Computed values

With PBEsol+DMFT, we obtain for lanthanum samarium rhodium silicide (LaSmRh$_{4}$Si$_{4}$) (Cmmm) a mass enhancement of the quasiparticles of 1.043.

Calculations on calcium cobalt germanide (CaCo$_{2}$Ge$_{2}$) (I4/mmm) (using the CaCo$_{2}$Sn$_{2}$ cell parameters) with PBEsol+DMFT (remark: doubtful: a control may not isolate what it is meant to, or may not be quite as described) yield a mass enhancement of the quasiparticles of 1.613.

Calculations on vanadium ruthenium iridium silicide (VRuIrSi$_{3}$) (Pmm2) with PBEsol+DMFT (remark: doubtful: differences from other cells or methods may come from unequal k-meshes, smearings or other settings) yield a mass enhancement of the quasiparticles of 1.160.

With PBEsol+DMFT, we obtain for the Cr-Al compound Cr$_{4}$Al$_{11}$ (P$\bar{1}$) (at 4 gigapascals) a mass enhancement of the quasiparticles of 1.479.